## CHCH2CHC* on Ru(0001)
rev-vdW-DF2 results
nearest surface Ru distance from adsorbate C: 1.98 angstrom
nearest surface Ru distance from adsorbate H: 1.97 angstrom
maximum C-C bond length within the adsorbate: 1.54 angstrom
maximum C-H bond length within the adsorbate: 1.17 angstrom

## CF3 adsorbed on bare RuAl(110), coverage 1.00 per nm², intact
vdW-DF2 results
remark: at best metastable, as a reacted form is lower in r2SCAN+rVV10
minimum C-Ru distance between adsorbate C and surface Ru: 2.16 angstrom